Simulation summary

Ba3SrTaNbO9 [P3m1] | r²SCAN | crystal density: 6.492 g cm⁻³ | mean NN distance: 2.175 Å | lattice parameter a: 5.964 Å | Ta–neighbour distance averaged over the 6 closest atoms: 2.015 Å | Nb–neighbour distance averaged over the 6 closest atoms: 2.021 Å
Ba3Sc2O7 [I4/mmm], neutral Ba(i), cell size N_atoms = 24 | GGA-PBEsol | average DOS within approximately ±0.4 eV of the Fermi level: 0.777 states/eV per atom
Cs3GaF6 [R-3], O(F), sublattice concentration 1/24 | r²SCAN+rVV10 (remark: doubtful) | theoretical maximum bandgap in the neighbourhood of the Fermi energy: 3.331 eV
Nb2WAlC2 [P6_3mc], Sn(Al), sublattice concentration 1/8 | HSE | average DOS within approximately ±0.4 eV of the Fermi level: 0.346 states/eV per atom